F6GaLi3 (R3, No. 146) / GGA-PBEsol / calculated least direct gap: 6.77 eV
As2HNa5 (Amm2, No. 38) / r2SCAN with independent particles and r2SCAN's gap, at long wavelengths / long-wave birefringence by independent particles: 0.142 / long-wave refractive index by independent particles: 2.46
Sc2CSb (P63/mmc) / PBEsol, at 300 K with vibrations / volume at 300 K with vibrations by PBEsol: 17.73 Å³ per atom
H4Lu4N (P-3m1, No. 164) / r2SCAN+rVV10 / formation energy: -0.97 eV/atom
LaRuSi (P4/nmm, No. 129) / r2SCAN, from the Fermi surface / mean plasma frequency: 3.56 eV
α-Pb3V2O8 (C2) / r2SCAN+rVV10 / formation energy: -2.11 eV/atom [experiment: Pb3V2O8 (P21/c): formation enthalpy = -567.7 kcal/mol (powder, 298.15 K, from the elements, solution calorimetry)]
STh (Fm-3m, No. 225) / r2SCAN+rVV10 / density: 9.45 g/cm³ / energy above competing phases: -147 meV/atom / cohesive energy: 6.79 eV/atom / states at Fermi level: 0.62 per eV per atom [experiment: density = 9.5 g/cm³, cohesive energy = 6.55 eV per atom (heat of atomization)]
AlSbO4 (Cmmm) / a calculation of effective masses (r2SCAN on HSE06's structure, without spin-orbit coupling) / hole mass in the lightest direction: 1.057 mₑ / hole mass in the heaviest direction: 1.769 mₑ / holes' distance to the next band at their edge: 0.69 eV
Bi2IInSe4 (R3m, No. 160) / r2SCAN with spin-orbit coupling / share of the conduction edge's spins on one axis in r2SCAN: 50 % / spin splitting at the conduction edge in r2SCAN: 172 meV / spin splitting at the valence edge in r2SCAN: 133 meV / linear coefficient of the conduction edge's spin splitting in r2SCAN: 1.61 eV Å / valley splitting of the valence edge in r2SCAN: 0.000 meV
AgSbSe2 (Fd-3m, No. 227) / r²SCAN / density: 6.73 g/cm³ / energy above competing phases: 31 meV/atom / cohesive energy: 2.83 eV/atom [experiment: AgSbSe2 (halite, Fm-3m): density = 6.6 g/cm³]
Y2Cu2In (P4/mbm) / a learned potential, at 300 K with vibrations, on a structure that the potential relaxed and DFT didn't / volume at 300 K with vibrations by a learned potential: 21.09 Å³ per atom
HgSiTe4Tl2 (I-42m, No. 121) / r2SCAN+rVV10 / density: 7.58 g/cm³ / energy above competing phases: -26 meV/atom / cohesive energy: 2.79 eV/atom [experiment: density = 7.687 g/cm³ (tetragonal, X-ray density)]
Ba2FN (R-3m, No. 166) / r2SCAN+rVV10 / density: 5.68 g/cm³ / energy above competing phases: -17 meV/atom / cohesive energy: 4.56 eV/atom
AsPbPd (F-43m, No. 216) / a learned potential, on a structure that the potential relaxed and DFT didn't / volume by a learned potential, on a structure that it relaxed and DFT didn't: 21.52 Å³ per atom / formation energy by a learned potential, on a structure that it relaxed and DFT didn't: -0.122 eV per atom / energy above rivals by a learned potential, on a structure that it relaxed and DFT didn't: 188 meV per atom
NiSbSr (P-6m2, No. 187) / r²SCAN / formation energy: -0.72 eV/atom
delafossite CuO2Sm / r²SCAN (remark: 4f moments left out) / magnetic moment: 0.00 μB/atom